First-principles data

[harmonic transition-state theory on rev-vdW-DF2] the reaction Ti(N(CH3)2)N* → TiN* + N(CH3)2* on N/Ti-terminated TiN(100) (remark: this method missed its lab check on barriers): log10 k_f(200 °C) in s⁻¹ = -6.6, log10 k_f(300 °C) in s⁻¹ = -3.2, log10 k_f(400 °C) in s⁻¹ = -0.8, log10 of the reverse rate coefficient in s⁻¹ per surface site at 300 °C, for unit coverages of the reacting species = 6.9
[PBEsol (partly with r²SCAN force constants) + T-matrix and Boltzmann transport] alpha-gallium nitride, Ni-for-Ga substitution (NiGa), neutral defect with 3 unpaired electrons, concentration 1 × 10²⁰ cm⁻³ (remark: the same calculation in r2SCAN missed its lab check; leaves out scattering by the defect's spin or reorientation): mean defect-induced phonon scattering rate at 1 THz = 0.0080 ns⁻¹, mean defect-induced phonon scattering rate at 1.5 THz = 0.044 ns⁻¹, mean defect-induced phonon scattering rate at 2 THz = 0.15 ns⁻¹, mean defect-induced phonon scattering rate at 3 THz = 0.94 ns⁻¹, mean defect-induced phonon scattering rate at 4 THz = 4.9 ns⁻¹, mean defect-induced phonon scattering rate at 6 THz = 14 ns⁻¹
[r²SCAN+rVV10] amorphous Al2O3 film surface with an areal OH density of 7.2/nm², inhibitor layer of pyridine (bound by pyridine → pyridine*), slab cell with a surface area of 1.11 nm² (remark: this method missed its lab check on layers' densities and losses; one more molecule would fit; one patch of a glass that a learned potential made; the slab has a lower form): θ_sat, until sites run out or further molecules gain over 0.5 eV less than the first = 0.9 molecules per nm²
[r²SCAN+rVV10] a single Rh adatom on two layers of pseudomorphic Ru on Rh(111) (remark: this method missed its lab check on metal adatoms; the slab's magnetism may be an artefact; the added element's arrangement is assumed): adsorption energy relative to the free atom (negative = bound) = -4.919 eV
[r²SCAN] substitutional Mg at the Ni site of the Σ5 (310)[001] symmetric tilt grain boundary in CsCl-type NiAl, solute concentration at the boundary of 1 atom/0.78 nm² (remark: not checked against measurements; the host has moments that may be an artifact): change in ideal work of separation per segregant atom, Rice-Wang thermodynamic model, segregant remaining at its as-fractured site (negative if embrittling) = -1.55 eV, W_sep(segregated) − W_sep(clean), as-cleaved solute position = -0.32 J/m2, surface binding energy of the solute with respect to a substitutional site in bulk NiAl, solute left in place on cleavage, negative for binding = -2.68 eV
[r²SCAN+rVV10] Al-Ta co-doped m-ZrO2 (P21/c), 6.25 cat% Al and 6.25 cat% Ta, epitaxial constraint: polar phase (001), biaxial strain +2%, orientation of lowest energy for this phase, 1 SQS, Zr28Al2Ta2O64: effective number of nearest neighbors of Al = 5.4, mean bond distance of Al to its bonded neighbours = 1.944 Å, effective number of nearest neighbors of Zr = 6.5, mean bond distance of Zr to its bonded neighbours = 2.132 Å, effective number of nearest neighbors of Ta = 6.5, mean bond distance of Ta to its bonded neighbours = 2.039 Å
[rev-vdW-DF2//r²SCAN+rVV10] bare W(110), reaction [S]* + HfCpCl3 → Cl* + [S]Hf(C5H5)Cl2* (HfCpCl3 = trichloro(cyclopentadienyl)hafnium) at a full inhibitor layer of butanethiol (bound by BuSH → C4H9* + S* + ½ H2; 2.7 per nm²), 1.48 nm² cell (remark: not checked against measurements; the separated products may be too high): overall reaction energy, separated reactants to separated products = 3.70 eV
[PBEsol on r²SCAN geometries] vanadium nitride (P-6m2, No. 187), Cu diffusion via vacancies, substitutional on the N site, paired with a N vacancy, chemical potentials limited by the elemental phases or spontaneous vacancy formation, competing compounds neglected (remark: the same calculation in r2SCAN missed its lab check; an upper bound; diffusion in real samples may be far faster): V-rich activation energy for diffusion via equilibrium vacancies = 3.34 eV, N-rich activation energy for diffusion via equilibrium vacancies = 6.09 eV